At the vdW-DF2 level, Cu<sub>2</sub>YO<sub>4</sub> (I4<sub>1</sub>/a) ((001)-plane biaxial strain: +1.5%) shows a density of states within about 0.4 eV of the Fermi level of 0.376 states/eV per atom, a spin polarisation near the Fermi level of 27.48 % and a largest spin moment on one atom of 0.255 μB.
According to LDA (VWN), LaAu3O4 (Pm-3n) has a density of states within about 0.4 eV of the Fermi level of 0.314 states/eV per atom.
According to r2SCAN, Al<sub>4</sub>OsLa (Pmma) (under biaxial strain of +2.4% in the (010) plane, other dimensions fixed) has a density of states within about 0.4 eV of the Fermi level of 0.389 states/eV per atom and a mean in-plane stress, positive in tension of 4.253 GPa.
At the LDA level, GaMo<sub>4</sub>Te<sub>4</sub>Se<sub>4</sub> (F-43m) shows a density of states within about 0.4 eV of the Fermi level of 0.629 states/eV per atom.
According to PBEsol, Ga<sub>2</sub>Mn<sub>7</sub>O<sub>6</sub> (C2/m) has a density of states within about 0.4 eV of the Fermi level of 0.475 states/eV per atom, a spin polarisation near the Fermi level of -24.32 % and a largest spin moment on one atom of 3.147 μB.
According to MS2, ordered IrAl<sub>0.5</sub>In<sub>0.5</sub> (P-3m1) has a density of states within about 0.4 eV of the Fermi level of 0.400 states/eV per atom.
According to r2SCAN, Tl<sub>2</sub>CsOCl (P4/mbm) has a density of states within about 0.4 eV of the Fermi level of 0.106 states/eV per atom.
According to EV93, PdNb<sub>2</sub>Ta<sub>8</sub> (C2/m) (under uniaxial strain of +1.6% in the [010] direction) has a density of states within about 0.4 eV of the Fermi level of 0.977 states/eV per atom.
At the r2SCAN level, In<sub>2</sub>Au<sub>3</sub>Co<sub>3</sub> (Pm) shows a density of states within about 0.4 eV of the Fermi level of 0.463 states/eV per atom and a largest spin moment on one atom of 1.909 μB.
At the PBEsol level, PdMn (P4/mmm) (under uniaxial strain of +1.5% in the [001] direction) shows a density of states within about 0.4 eV of the Fermi level of 0.548 states/eV per atom, a largest spin moment on one atom of 3.656 μB, an energy relative to the unstrained cell of 1.200 meV/atom and a uniaxial stress, positive in tension of 1.881 GPa. Measurements on unstrained PdMn (CuAuI type, P4/mmm) find an ordered moment of 4.4 μB (for Mn, 298 K, neutron diffraction).
According to r2SCAN+D3(BJ), Bi<sub>4</sub>SrO<sub>6</sub>Br<sub>2</sub> (I4/mmm) has a density of states within about 0.4 eV of the Fermi level of 0.138 states/eV per atom, a shear modulus (Hill average) of 29.89 GPa, a Young's modulus (Hill average) of 73.81 GPa, an elastic constant C11 of 126.7 GPa, an elastic constant C12 of 74.57 GPa and an elastic constant C13 of 23.05 GPa.
At the PBEsol+SOC level, ZrCo6Si6 (P6/mmm) shows a density of states within about 0.4 eV of the Fermi level of 0.645 states/eV per atom.
At the PBEsol level, MgCo3V4O12 (Im-3) (remark: doubtful) shows a density of states within about 0.4 eV of the Fermi level of 0.826 states/eV per atom and a spin polarisation near the Fermi level of -25.23 %.
At the vdW-DF level, Cd<sub>2</sub>PtPd<sub>2</sub>Se<sub>8</sub> (C2/m) shows a density of states within about 0.4 eV of the Fermi level of 0.321 states/eV per atom.
According to HSE06, CoAu2In (Pmmm) has a density of states within about 0.4 eV of the Fermi level of 0.272 states/eV per atom and a largest spin moment on one atom of 1.971 μB.
At the r2SCAN level, Ni<sub>7</sub>Mn (R-3m) shows a density of states within about 0.4 eV of the Fermi level of 1.058 states/eV per atom, a spin polarisation near the Fermi level of -63.75 % and a largest spin moment on one atom of 3.818 μB.
According to optB86b-vdW, WTa<sub>2</sub>Si<sub>3</sub>C<sub>6</sub> (P3m1) has a density of states within about 0.4 eV of the Fermi level of 0.269 states/eV per atom.
At the PBEsol level, InPdV<sub>2</sub>Nb<sub>2</sub> (Cmm2) (under uniaxial strain of -0.8% in the [010] direction) shows a density of states within about 0.4 eV of the Fermi level of 0.824 states/eV per atom, an energy relative to the unstrained cell of 0.808 meV/atom and a uniaxial stress, positive in tension of -1.709 GPa.
At the r2SCAN level, Nb<sub>2</sub>La<sub>5</sub>O<sub>12</sub> (C2/m) (under uniaxial strain of +0.75% in the [100] direction) shows a density of states within about 0.4 eV of the Fermi level of 0.106 states/eV per atom, an energy relative to the unstrained cell of 0.408 meV/atom and a uniaxial stress, positive in tension of 1.248 GPa.
According to PBEsol, μ-Co<sub>6</sub>Nb<sub>7</sub> (uniaxially strained by +1.5% along [11-20], zero transverse strain) has a density of states within about 0.4 eV of the Fermi level of 1.089 states/eV per atom, an energy relative to the unstrained cell of 3.149 meV/atom and a uniaxial stress, positive in tension of 5.601 GPa.
At the MS-B86bl level, ordered Cs<sub>0.5</sub>Rb<sub>0.5</sub>F<sub>2</sub> (Cmmm) shows a density of states within about 0.4 eV of the Fermi level of 0.728 states/eV per atom.
At the rVV10 level, Pt<sub>3</sub>TaSe<sub>8</sub> (C2/m) shows a density of states within about 0.4 eV of the Fermi level of 0.346 states/eV per atom.
According to r2SCAN, ZnPdCo<sub>2</sub>Sc<sub>4</sub> (R-3m) (FM) has a density of states within about 0.4 eV of the Fermi level of 0.542 states/eV per atom, a spin polarisation near the Fermi level of 8.75 % and a largest spin moment on one atom of 1.281 μB.
According to vdW-DF-cx, Sc2Ta2BC2 (P1) (on the lattice of Sc2Mo2BC2) has a density of states within about 0.4 eV of the Fermi level of 0.468 states/eV per atom.
According to HSE06, Ni<sub>8</sub>PtFeMn<sub>2</sub> (Cm) ((100)-plane biaxial strain: -0.8%) has a density of states within about 0.4 eV of the Fermi level of 0.192 states/eV per atom, a spin polarisation near the Fermi level of 11.60 % and a largest spin moment on one atom of 3.897 μB.
According to PBEsol, Nb5Si3 (I4/mcm) (at 12 GPa) has a density of states within about 0.4 eV of the Fermi level of 0.409 states/eV per atom.
According to r2SCAN, ReMoS<sub>2</sub>Te<sub>2</sub> (Imm2) ((001)-plane biaxial strain: +0.8%) has a density of states within about 0.4 eV of the Fermi level of 0.419 states/eV per atom, an energy relative to the unstrained cell of 0.793 meV/atom and a mean in-plane stress, positive in tension of 0.694 GPa.
According to PBEsol, IrGa2O6 (Pnnm) has a density of states within about 0.4 eV of the Fermi level of 0.493 states/eV per atom.
According to PBEsol, SnGe<sub>5</sub> (P2<sub>1</sub>/m) has a density of states within about 0.4 eV of the Fermi level of 0.071 states/eV per atom.
At the MS-PBEl level, MgPd4O8 (R-3m) (remark: doubtful: the cells may differ in a second way, such as a distortion that only some of them made, so their differences needn't come from the stated change) shows a density of states within about 0.4 eV of the Fermi level of 0.610 states/eV per atom.
According to r2SCAN, Cu<sub>2</sub>SrO<sub>3</sub> (Pmmn) (under uniaxial strain of -2% in the [001] direction) has a density of states within about 0.4 eV of the Fermi level of 0.294 states/eV per atom.
At the r2SCAN level, InCuAuNi (P4<sub>2</sub>/mmc) shows a density of states within about 0.4 eV of the Fermi level of 0.408 states/eV per atom and an energy relative to the F-43m order of -3.725 meV/atom.